Computed values

InAlScYN₄ (Cm, #8) / PBEsol / volume per atom: 11.6 Å^3/atom
Nb₃Ge₂ (P4/mbm, #127) / WC / electronic density of states near the Fermi level (within about 0.4 eV): 0.586 states/eV per atom
NiPt₅P (P4/mmm, #123), Cu(Ni), site fraction 1/4 / PBEsol / unit-cell parameter a: 3.853 Å / length of lattice vector c: 6.851 Å / average nearest-neighbor distance at the 12-coordinate dopant site: 2.757 Å
Ba3Cr2O8 (R-3m), W substituting for Cr, 1 in 4 / LDA (remark: doubtful: it includes the strain energy of another functional's geometry) / ΔE_sub: -0.07 eV